Computed values

MoWSc2 (P4mm, No. 99)
functional: r2SCAN+SOC
density of states within about 0.2 eV of the Fermi level: 0.760 states/eV per atom
mean Fermi velocity: 3.275 10⁵ m/s

TaPd2Zn (P4/mmm)
functional: WC
density of states within about 0.2 eV of the Fermi level: 0.485 states/eV per atom

NiCoZr2 (P2_1/m, No. 11), at 12 GPa
functional: PBEsol
density of states within about 0.2 eV of the Fermi level: 0.759 states/eV per atom

SnNbSSe3 (P3m1, No. 156)
functional: MN15-L
density of states within about 0.2 eV of the Fermi level: 0.419 states/eV per atom